Within r2SCAN, the (100) surface of MgPt5Ag2 in I4/mmm (5.9 Å film) is found to have a mean distance to the nearest neighbour of 2.723 Å, a distance between the film's outermost nuclei of 4.208 Å and a shortest distance between two atoms of 2.645 Å.
Li4Cu in I4/m, #87 was studied in WC, where its density of states within about 0.4 eV of the Fermi level equals 0.388 states/eV per atom.
The (1 1 0) face of Pd4RuSc5 in P4/mmm, #123 (4.6 Å thick layer) was studied in HSE03, where its density of states within about 0.2 eV of the Fermi level equals 0.594 states/eV per atom.
Within PBEsol+D3(BJ), the (100) surface of CuGa2AsSe2 in Cmc21 (11.9 Å film) (remark: doubtful: it includes the strain energy of another functional's geometry) is found to have a surface energy of 0.65 J/m².